Q: What does r²SCAN+rVV10 give for the band of the P-H stretch of PH2 bonded to Si (2 modes per cell) at the reacting site after the step PH3(g) → PH2* + H* (at the two atoms of one dimer (bare Si and bare C)) on clean 2×1-reconstructed Si(001) surface (2.4 nm² cell) (remark: the product may have lower forms)?
A: The average interatomic distance in the bonds that stretch is 1.423 Å and the longitudinal interatomic force constant (Cartesian IFC) of the bond is 19.5 eV/Å².

Task: estimate the r²SCAN+rVV10 result for the band of the Hf-N stretch of N bonded to two C and Hf (mixed with the rock of CH3 bonded to N; one mode per cell) at the reacting site after the step O-H* + HfCp(NMe2)3 → O-Hf(C5H5)(NMe2)2* + HNMe2 on α-cristobalite SiO2(101) surface with 4.9 single silanol groups per nm² (1.6 nm² cell) (remark: the product may have lower forms).
Answer: average interatomic distance in the bonds that stretch 2.011 Å, longitudinal interatomic force constant (Cartesian IFC) of the bond 19.5 eV/Å² and portion of the band attributable to the stated motion 43 %

Task: estimate the PBEsol result for the band of the O-H stretch of hydrogen-bonded OH bonded to two Al and Hf (the lower in wavenumber of 2 such; one mode per cell) at the reacting site after the step O-HfCl3* + H2O → O-HfCl2(OH)* + HCl (earlier: HfCl4 binds at O-H and loses Cl as HCl) on hydroxylated α-Al2O3(0001) surface with 15.3 bridging OH groups per nm² (1.4 nm² cell) (remark: the product may have lower forms).
Answer: average interatomic distance in the bonds that stretch 1.004 Å

Q: What does PBEsol give for the band of the N-H stretch of weakly hydrogen-bonded NH bonded to two Si (one mode per cell) at the reacting site after the step N-MoF5* + N2H4 → N-MoF4(NHNH2)* + HF (earlier: MoF6 binds at N-H and loses F as HF; one surface proton had also moved) on β-Si3N4(0001) with 6.0 NH2 and 6.0 NH per nm² (1.5 nm² cell) (remark: the product may have lower forms)?
A: The average interatomic distance in the bonds that stretch is 1.029 Å.

Task: estimate the PBEsol result for the band of the symmetric C-H stretch of CH2 bonded to C and Zn (one mode per cell) at the reacting site after the step O-H* + ZnEt2 → O-ZnEt* + C2H6 on hydroxylated monoclinic HfO2(-111), with 2.3 terminal OH and 2.3 bridging OH per nm² (1.3 nm² cell) (remark: the product may have lower forms).
Answer: average interatomic distance in the bonds that stretch 1.105 Å